Calculated properties

With WC, we obtain for GaAl5P3As3 (space group P3m1) (at 4 GPa) a calculated electronic band gap of 1.15 eV.
Calculations on InGaTe2 (space group P4/mmm) with DFT (LDA) yield a bulk modulus of 55 GPa.